First-principles data

Ni2RhIr in Pmm2 by DFT-r2SCAN => ρλ along the worst axis 9.51 ×10⁻¹⁶ Ω m²
Ni2AlO4 in Imma by r²SCAN+U => ρλ along the worst axis 86.7 ×10⁻¹⁶ Ω m², transport spin polarization -100 %
La9InSn2 in P4/mmm by DFT-r2SCAN => ρλ along the worst axis 18.7 ×10⁻¹⁶ Ω m², transport spin polarization 10 %
YMg4Ga2 in Cmmm by DFT-r2SCAN => ρλ along the worst axis 16.3 ×10⁻¹⁶ Ω m²
ScTa5C6 in C2/m by DFT-r2SCAN => ρλ along the worst axis 13.8 ×10⁻¹⁶ Ω m²
Pt3In2As in Cmcm by DFT-r2SCAN => ρλ along the worst axis 17.5 ×10⁻¹⁶ Ω m²
Li2AuSn2 in I41/amd by DFT-r2SCAN => ρλ along the worst axis 25.0 ×10⁻¹⁶ Ω m²
Ti2PdPt3 in Cmmm by DFT-r2SCAN => ρλ along the worst axis 24.4 ×10⁻¹⁶ Ω m², transport spin polarization -6 %
FeIr3 in P4/mmm by DFT-r2SCAN => ρλ along the worst axis 11.0 ×10⁻¹⁶ Ω m²
Mg2CoRuP2 in Ibam by DFT-r2SCAN => ρλ along the worst axis 27.3 ×10⁻¹⁶ Ω m²
CoPt2S4 in Imma by DFT-r2SCAN => ρλ along the worst axis 24.5 ×10⁻¹⁶ Ω m²
Zr6GeP2 in P-62m by DFT-r2SCAN => ρλ along the worst axis 45.0 ×10⁻¹⁶ Ω m²
TiNi4Ga in C2/m by DFT-r2SCAN => ρλ along the worst axis 14.4 ×10⁻¹⁶ Ω m²
La5Ni2Bi in I4/mcm by DFT-r2SCAN => ρλ along the worst axis 35.2 ×10⁻¹⁶ Ω m², transport spin polarization 2 %
MnCo2GaN in P4/mmm by DFT-r2SCAN => ρλ along the worst axis 19.2 ×10⁻¹⁶ Ω m², transport spin polarization -10 %
Hf5TaRh4 in P4/mmm by DFT-r2SCAN => ρλ along the worst axis 45.8 ×10⁻¹⁶ Ω m²
MnPd2Te2 in Ibam by DFT-r2SCAN => ρλ along the worst axis 51.1 ×10⁻¹⁶ Ω m²
Ba5Pd3 in C2/m by DFT-r2SCAN => ρλ along the worst axis 49.0 ×10⁻¹⁶ Ω m²
FeTa4S8 in P63/mmc by DFT-r2SCAN => ρλ along the worst axis 64.4 ×10⁻¹⁶ Ω m², transport spin polarization 16 %
La8RhZn2 in C2/m by DFT-r2SCAN => ρλ along the worst axis 36.5 ×10⁻¹⁶ Ω m²
Ca2ScZrAs4 in P2/m by DFT-r2SCAN => ρλ along the worst axis 52.7 ×10⁻¹⁶ Ω m²
Hf6MnIr5 in Immm by DFT-r2SCAN => ρλ along the worst axis 17.2 ×10⁻¹⁶ Ω m²
VMn2Pd6 in Fmmm by DFT-r2SCAN => ρλ along the worst axis 36.7 ×10⁻¹⁶ Ω m²
Mg3InSn in P21/m by DFT-r2SCAN => ρλ along the worst axis 20.4 ×10⁻¹⁶ Ω m²
Ta4CTe5 in C2/m by DFT-r2SCAN => ρλ along the worst axis 66.3 ×10⁻¹⁶ Ω m²
Sc2MoB6 in P6/mmm by DFT-r2SCAN => ρλ along the worst axis 24.5 ×10⁻¹⁶ Ω m²
CaMg3In2 in C2/m by DFT-r2SCAN => ρλ along the worst axis 26.2 ×10⁻¹⁶ Ω m²
La3MgAl in Cmcm by DFT-r2SCAN => ρλ along the worst axis 81.1 ×10⁻¹⁶ Ω m²
Sc3Ru2Ag in P4/mmm by DFT-r2SCAN => ρλ along the worst axis 19.6 ×10⁻¹⁶ Ω m²
SrMgZnGa2 in I-4m2 by DFT-r2SCAN => ρλ along the worst axis 16.5 ×10⁻¹⁶ Ω m²
CaY2Au2 in P4/mbm by DFT-r2SCAN => ρλ along the worst axis 20.0 ×10⁻¹⁶ Ω m²
CaCr4C4 in I4/m by DFT-r2SCAN => ρλ along the worst axis 29.6 ×10⁻¹⁶ Ω m², transport spin polarization -8 %